Calculated properties

Crystal  Space group  Theory  ρλ along the worst axis [×10⁻¹⁶ Ω m²]
ZrPt6Cu5  Cmmm  r²SCAN  15.3
Ca3PdSn5  P-62m  r²SCAN  25.1